DFT results

Within revPBE, BiNbSnNaO₆ (space group F4̄3m) is found to have a near-Fermi-level density of states (DOS, window half-width ≈ 0.2 eV) of 0.176 states/eV per atom.